Co2CuAl3 [C2/m], -3.6% biaxial strain in the (001) plane | PBE | net magnetization: 0.16 μB per atom
wüstite (FeO), under biaxial strain of +1% in the (001) plane | PBEsol | net magnetization: 2.00 μB per atom
NaVP2S7 [C2, #5] | HSE06 | net magnetization: 0.18 μB per atom
Mn2S3 [R-3c] | PBEsol | net magnetization: 0.00 μB per atom
Co3Al2VO8 [R-3m, #166] | r²SCAN | net magnetization: 0.39 μB per atom
ScAu2FeO4 [C2/m, #12], under biaxial strain of -0.5% in the (001) plane | PBE | net magnetization: 0.00 μB per atom
BaSrCr2O6 [Fm-3m, #225], under biaxial strain of +2% in the (001) plane | PBE | net magnetization: 0.00 μB per atom
Na2BaFe4F12 [Cm, #8] | PBE+U | net magnetization: 0.00 μB per atom
MnFeAl2Sn2 [P-4m2, #115], under biaxial strain of -2.4% in the (001) plane | r2SCAN+rVV10 | net magnetization: 0.76 μB per atom
Co3Pd3In2Bi2 [Pmm2] | PBE | net magnetization: 0.25 μB per atom
KNaMnF6 [P321, #150] | PBE+U | net magnetization: 0.33 μB per atom
CoSO4 [Cmcm, #63], AFM stacking of FM (001) layers | r²SCAN | net magnetization: 0.00 μB per atom